DFT results

According to PBEsol, the lithium zinc carbide LiZnC12 (space group P6/mmm) has a min. optical phonon freq. at Γ (imag. as negative) of 39.35 cm^-1.

According to HSEsol, GeIn3SbSe7 (space group P3m1) (fixed GeBi3SbSe7 cell) has a calculated E_g (direct) of 0.998 eV.